Simulation summary

According to r2SCAN+rVV10, a self-trapped electron in Ba2ZnBi2 (space group Ibam) (remark: no self-trapped carrier was found) has a polaron self-trapping energy of 0.00 eV.